Simulation summary

According to r2SCAN, ZrNiRhCu (space group Pmmm, #47) has a ⟨V_Bader⟩(Zr) of 12.2 Å³, a ⟨V_Bader⟩(Ni) of 13.5 Å³, a ⟨V_Bader⟩(Rh) of 17.6 Å³ and a ⟨V_Bader⟩(Cu) of 12.8 Å³. According to r2SCAN, ZrCu5Al7 (space group Imm2, #44) has a ⟨V_Bader⟩(Zr) of 16.1 Å³, a ⟨V_Bader⟩(Cu) of 17.6 Å³ and a ⟨V_Bader⟩(Al) of 11.4 Å³.